{"compound": "Hf3MoC2Si2", "space_group": "P3m1", "system": "neutral Hf vacancy (site 3 of 3), 32-atom cell, from the pure elements", "method": "SOGGA", "remark": "doubtful: it includes the strain energy of another functional's geometry", "E_form [eV]": 5.43}
{"compound": "intermetallic Hf2ZrIn3", "system": "(010) film, ~13 Å slab cut parallel to {110} of the tetragonal parent structure, with Ga occupying the outermost In sites", "method": "HSE06 hybrid DFT", "computed energy band gap [eV]": 0.00}
{"compound": "SrCaMgAsSb(100) surface", "space_group": "Cmc21, No. 36", "system": "9.0 Å thick film", "method": "DFT-LDA", "IP [eV]": 3.54}
{"compound": "SrMoO4", "space_group": "P21/c", "system": "Ta substituting for Mo, 1 in 4", "method": "r2SCAN+rVV10", "substitutional energy [eV]": 0.31}